DFT results

compound  space group  system  theory  result
In3Ga3As4P2  P3m1  -  DFT-PBEsol  arithmetic mean of the Voigt and Reuss shear moduli 33.90 GPa; isotropic Young's modulus in the Voigt–Reuss–Hill (VRH) scheme 86.49 GPa; C11 113.4 GPa; C12 40.98 GPa; C13 35.06 GPa; C33 130.0 GPa
δ-Pd2Al3  P-3m1  at 1.5 GPa  r2SCAN+SOC  calculated bandgap energy 0.00 eV
CaMo2O4  I41/amd  +2.4% uniaxial strain along [100]  DFT-PBEsol  lowest ω_opt(Γ) (< 0 if imaginary) -321.4 cm^-1
CuAgHgGeS4  I-4  -  PBEsol+D3(BJ)  ΔE_mix vs. I-42m Cu2HgGeS4 and I-42m Ag2HgGeS4 -1.000 meV per atom